DFT results

| Formula | Symmetry | System | Theory | CBM depth below vacuum [eV] |
|---|---|---|---|---|
| Pb₆S₅Se(101̄0) surface | P3̄m1 | 7.4 Å film | PBE | 4.10 |